Calculated properties

Compound, System, Functional, Remark, Result
reaction Co(Me-amd)2* → Co(CH3NC(CH3)NCH2)(Me-amd)* + H* on Co/Si-terminated CoSi(100) precovered with 20.5 Co per nm², "1.56 nm² cell, Me-amd: N,N'-dimethylacetamidinate", rev-vdW-DF2, this method missed its lab check on clean surfaces' barriers, Ea from the adsorbed reactant 0.78 eV; apparent activation energy relative to the gas-phase reactant -4.63 eV
decomposition of adsorbed CHCCHCO to adsorbed CHCCH and adsorbed CO on Al/Ru-terminated RuAl(110), -, r2SCAN+rVV10//rev-vdW-DF2, the same calculation in rev-vdW-DF2 missed its lab check; the slab's lower magnetic state isn't used, Ea from the adsorbed reactant 0.75 eV; apparent activation energy relative to the gas-phase reactant -4.03 eV
H2O2* → OOH* + H* on Mo(110) precovered with 4.5 N(CH3)2/nm², 1.12 nm² cell, rev-vdW-DF2, "this method missed its lab check on clean surfaces' barriers; the path may rise further; only an estimate, as no saddle converged; further bonds break past the saddle", Ea from the adsorbed reactant 0.12 eV; reverse activation energy relative to the separately adsorbed products 0.37 eV; apparent activation energy relative to the gas-phase reactant -0.22 eV
reaction Ru(EtCp)(dmpd)* → Ru(CH3C(CH2)CHC(CH2)CH2)(EtCp)* + H* on Ru(10-15) precovered with 11.8 H per nm², "1.69 nm² cell, dmpd: 2,4-dimethylpentadienyl", optB88-vdW//rev-vdW-DF2, the same calculation in rev-vdW-DF2 missed its lab check on clean surfaces' barriers, Ea from the adsorbed reactant 0.91 eV; apparent activation energy relative to the gas-phase reactant -1.86 eV
MoO2Br2(a) → MoOBr2(a) + O(a) on Si-terminated Mo3Si(110) predosed to a coverage of 7.4 Cl atoms/nm², 1.35 nm² cell, rev-vdW-DF2, "this method missed its lab check on clean surfaces' barriers; the layer rearranges into a higher form than its reference, and a lower one may exist; the saddle has no imaginary mode on a rigid slab", Ea from the adsorbed reactant 0.60 eV
"adsorbed AlCl3I → adsorbed AlCl3 + adsorbed I on η2-CuAl(001) with Al/Cu termination, lattice axes labelled so that b < c < a", -, r2SCAN+rVV10//rev-vdW-DF2, the same calculation in rev-vdW-DF2 missed its lab check, Ea from the adsorbed reactant 0.10 eV
CCHCHCCHC* → CCHCHC* + CHC* on CO-precovered Rh(111) (4.0 CO/nm²), 1.01 nm² cell, r2SCAN+rVV10//rev-vdW-DF2, the same calculation in rev-vdW-DF2 missed its lab check on clean surfaces' barriers; the slab's lower magnetic state isn't used, Ea from the adsorbed reactant 1.45 eV; reverse activation energy relative to the separately adsorbed products 1.23 eV; ΔETS relative to the clean surface (gas-phase reference for both) 0.08 eV
reaction Ni(dmap)2* → Ni(CH3N(CH3)CH2C(CH3)O)(dmap)* + H* on Al/Ni-terminated NiAl(110) precovered with 1.2 dmap per nm², "1.64 nm² cell, dmap: 1-dimethylamino-2-propoxide", optB88-vdW//rev-vdW-DF2, the same calculation in rev-vdW-DF2 missed its lab check on clean surfaces' barriers; the layer has a lower arrangement that the search missed; the search may have missed a lower arrangement of the layer, Ea from the adsorbed reactant 1.47 eV
reaction SiH3Cl* → SiH2Cl* + H* on Ru/Si-terminated CsCl-type RuSi(110) with 3.1 PF3 per nm² preadsorbed, 0.97 nm² cell, RPBE//rev-vdW-DF2, it may split as it lands, Ea from the adsorbed reactant 0.27 eV
the reaction cyclo[C(CH2CH2)CHCHCHCH]* → cyclo[C(CH2CH)CHCHCHCH]* + H* on Ir(100), -, optB88-vdW//rev-vdW-DF2, the same calculation in rev-vdW-DF2 missed its lab check, Ea from the adsorbed reactant 0.22 eV
fluorine loss from adsorbed SiF2 (SiF2* → SiF* + F*) on the Si/Ti-terminated C54-TiSi2(131) slab with bulk axes a < b < c, -, r2SCAN+rVV10//rev-vdW-DF2, the same calculation in rev-vdW-DF2 missed its lab check, Ea from the adsorbed reactant 0.09 eV; apparent activation energy relative to the gas-phase reactant -2.90 eV
reaction Sc(Me-amd)Cp2* → ScCp2* + Me-amd* on Al/Sc-terminated Al3Sc(111) precovered with 10.3 Sc per nm², "2.03 nm² cell, Me-amd: N,N'-dimethylacetamidinate", RPBE//rev-vdW-DF2, "the program warned about an electronic state; an adsorbate's ring lies on the surface, and has nearly left its metal; an adsorbed state may be short-lived; it may split as it lands; the barrier may be far too high, as the path may not begin at the reactant's lowest pose", Ea from the adsorbed reactant 1.38 eV
the reaction Ni(CO)4* → Ni(CO)3* + CO* on Ni/Si-terminated NiSi(111) precovered with 3.5 CH3 per nm², 1.16 nm² cell, RPBE//rev-vdW-DF2, "the layer rearranges into a higher form than its reference, and a lower one may exist; the reactant is unbound in this method, so this means little", Ea from the adsorbed reactant 1.33 eV
Al(iPr-amd)(C2H5)* → Al(C2H5)* + iPr-amd* over Al-terminated Ni2Al3(10-11), "iPr-amd: N,N'-diisopropylacetamidinate", RPBE//rev-vdW-DF2, -, Ea from the adsorbed reactant 0.79 eV
SiHN(C(CH3)(NCH3))(CH3)* → Me-amd* + SiH* on the Co/Si-terminated CoSi2(110) surface, "Me-amd: N,N'-dimethylacetamidinate", r2SCAN+rVV10//rev-vdW-DF2, "the same calculation in rev-vdW-DF2 missed its lab check; the barrier may be too low, as DFT didn't follow the whole path; an earlier saddle may be higher", Ea from the adsorbed reactant 0.29 eV
reaction Mo(N(CH3)2)4* → Mo(N(CH3)2)3* + N(CH3)2* on Si-terminated tetragonal MoSi2(112) precovered with 4.8 CH3 per nm², 1.65 nm² cell, rev-vdW-DF2, "this method missed its lab check on clean surfaces' barriers; the surface itself rearranges; the layer rearranges into a higher form than its reference, and a lower one may exist; DFT didn't follow the whole path", Ea from the adsorbed reactant 2.33 eV; apparent activation energy relative to the gas-phase reactant 1.54 eV